Calculated properties

Ba2CaMoO6 [C2/m] / N12 / lowest optical-branch frequency at the BZ center (negative for an imaginary mode): 35.30 cm-1
Cu3Ti [Fm-3m, No. 225] / PET-OMat-S (machine-learned potential) / lowest optical-branch frequency at the BZ center (negative for an imaginary mode): 149.7 cm-1
SbAlB2P4 [Pm, No. 6], at the lattice parameters of GaAlB2P4 / DFT-PBEsol / lowest optical-branch frequency at the BZ center (negative for an imaginary mode): 53.84 cm-1
TiMo [Imma, No. 74] / DFT-PBEsol / lowest optical-branch frequency at the BZ center (negative for an imaginary mode): 166.5 cm-1 / electron-phonon coupling constant λ: 0.725 / electronic mean free path at T = 300 K: 3.020 nm
AgH [P6_3/mmc, No. 194] / DFT-r2SCAN / lowest optical-branch frequency at the BZ center (negative for an imaginary mode): -1136 cm-1
In3GaP3As [Pm, No. 6], at 4 GPa / PET-MAD-S 1.6 (machine-learned potential) / lowest optical-branch frequency at the BZ center (negative for an imaginary mode): 54.10 cm-1
AgPtAs [F-43m, No. 216] / PET-OMat-S (machine-learned potential) / lowest optical-branch frequency at the BZ center (negative for an imaginary mode): 118.1 cm-1
Zr4CN3 [R-3m, No. 166], [0001]–[1-100] shear strain: +1.5% / PET-MAD-S 1.6 (machine-learned potential) / lowest optical-branch frequency at the BZ center (negative for an imaginary mode): 112.7 cm-1
In4P3As [P3m1, No. 156] / DFT-PBEsol / lowest optical-branch frequency at the BZ center (negative for an imaginary mode): 37.73 cm-1
Rb2Au6Se3S [Cm] / PET-MAD-S 1.6 (machine-learned potential) / lowest optical-branch frequency at the BZ center (negative for an imaginary mode): 21.52 cm-1
CH5NO2 [Pc, No. 7], at 4 GPa / r2SCAN+D3(BJ) / lowest optical-branch frequency at the BZ center (negative for an imaginary mode): 55.23 cm-1
Hf2RhAu3 [P4mm, No. 99], +0.5% [110] uniaxial strain / DFT-r2SCAN / lowest optical-branch frequency at the BZ center (negative for an imaginary mode): 66.79 cm-1